| formula | case | theory | remark | result |
|---|---|---|---|---|
| isolated neutral N–Cu diatomic system | lowest-lying state found, measured from the free-atom dissociation limit | scalar-relativistic CCSD(T) | not checked against measurements | interaction energy (1.5 Å apart) -0.572 eV |
| polar dissociation of an isolated TiCl(NH2)3 molecule to TiCl(NH2)2⁺ and NH2⁻ by electron impact | - | ωB97M-V//ωB97X-D3(BJ) | not checked against measurements | thermochemical threshold energy at 0 K 10.12 eV |